First-principles data

| formula | space group | theory | calculated VBM–CBM gap [eV] |
|---|---|---|---|
| Al<sub>4</sub>Te<sub>4</sub>BrClI<sub>2</sub> | P1, triclinic | HSE06+D3 | 2.70 |
| intermetallic Sr<sub>4</sub>PdCuZn<sub>2</sub> | P-62m, hexagonal | PBEsol | 0.00 |